1. Fe2NiPd6 in No. 69: r2SCAN meta-GGA (remark: metallic, and in good metals electrons carry most of the heat) Pugh's ratio B/G 2.82, longitudinal elastic wave velocity (v_l) 5.00 km/s, transverse speed of sound 2.46 km/s, average sound velocity 2.76 km/s, θ_Debye 341 K, κ_min 0.95 W/m-K
2. Ba2Pt3O8 in No. 166: r2SCAN meta-GGA Pugh's ratio B/G 3.59, longitudinal elastic wave velocity (v_l) 4.47 km/s, transverse speed of sound 2.02 km/s, average sound velocity 2.27 km/s, θ_Debye 271 K, κ_min 0.76 W/m-K
3. SrSc4Zn5 in No. 123: r2SCAN meta-GGA (remark: metallic, and in good metals electrons carry most of the heat) Pugh's ratio B/G 1.60, longitudinal elastic wave velocity (v_l) 4.99 km/s, transverse speed of sound 2.91 km/s, average sound velocity 3.23 km/s, θ_Debye 354 K, κ_min 0.81 W/m-K
4. Nd2CoMnO6 in P21/c: r²SCAN+U Pugh's ratio B/G 2.23, longitudinal elastic wave velocity (v_l) 6.25 km/s, transverse speed of sound 3.31 km/s, average sound velocity 3.70 km/s, θ_Debye 487 K, κ_min 1.4 W/m-K
5. Ta5NiRu6 in No. 71: r2SCAN meta-GGA (remark: metallic, and in good metals electrons carry most of the heat) Pugh's ratio B/G 3.32, longitudinal elastic wave velocity (v_l) 5.04 km/s, transverse speed of sound 2.34 km/s, average sound velocity 2.63 km/s, θ_Debye 316 K, κ_min 0.88 W/m-K
6. RhTaO4 in No. 65: r2SCAN meta-GGA Pugh's ratio B/G 2.94, longitudinal elastic wave velocity (v_l) 6.54 km/s, transverse speed of sound 3.16 km/s, average sound velocity 3.55 km/s, θ_Debye 473 K, κ_min 1.4 W/m-K
7. BiOF in No. 62: r2SCAN meta-GGA Pugh's ratio B/G 1.68, longitudinal elastic wave velocity (v_l) 3.24 km/s, transverse speed of sound 1.87 km/s, average sound velocity 2.08 km/s, θ_Debye 251 K, κ_min 0.64 W/m-K
8. Mg4Pt3Au in No. 123: r2SCAN meta-GGA (remark: metallic, and in good metals electrons carry most of the heat) Pugh's ratio B/G 2.23, longitudinal elastic wave velocity (v_l) 4.15 km/s, transverse speed of sound 2.20 km/s, average sound velocity 2.46 km/s, θ_Debye 291 K, κ_min 0.75 W/m-K
9. Nd5As2O10Cl in No. 12: r2SCAN meta-GGA Pugh's ratio B/G 2.47, longitudinal elastic wave velocity (v_l) 5.02 km/s, transverse speed of sound 2.57 km/s, average sound velocity 2.88 km/s, θ_Debye 341 K, κ_min 0.89 W/m-K
10. Zr12In3Al in No. 123: r2SCAN meta-GGA (remark: metallic, and in good metals electrons carry most of the heat) Pugh's ratio B/G 1.79, longitudinal elastic wave velocity (v_l) 5.02 km/s, transverse speed of sound 2.84 km/s, average sound velocity 3.16 km/s, θ_Debye 336 K, κ_min 0.76 W/m-K
11. Sc3Cu2Ag in No. 123: r2SCAN meta-GGA (remark: metallic, and in good metals electrons carry most of the heat) Pugh's ratio B/G 2.28, longitudinal elastic wave velocity (v_l) 5.09 km/s, transverse speed of sound 2.68 km/s, average sound velocity 2.99 km/s, θ_Debye 340 K, κ_min 0.85 W/m-K
12. Ba3Mg7Ge4 in No. 12: r2SCAN meta-GGA (remark: metallic, and in good metals electrons carry most of the heat) Pugh's ratio B/G 1.41, longitudinal elastic wave velocity (v_l) 4.41 km/s, transverse speed of sound 2.66 km/s, average sound velocity 2.94 km/s, θ_Debye 295 K, κ_min 0.62 W/m-K